Simulation summary

Within HSE06, Ni2W(CN)8 [I4/mcm] is found to have a calculated E_g^dir of 2.53 eV and a bandgap calculated with spin–orbit coupling (SOC) of 2.52 eV.
Within r2SCAN, S6ScTa3 [P6322, hexagonal] (temperature: 300) is found to have a c-axis κ_lat at 300 K from first-principles Boltzmann transport (r²SCAN) of 8.43 W m⁻¹ K⁻¹.
Al2Na4NbO10Ta [P21, monoclinic] was studied in r2SCAN, where its magnetization M equals 0.00 μB/atom.
Within r2SCAN, Th4GeSi [I422] is found to have a ΔH_f of -0.59 eV per atom.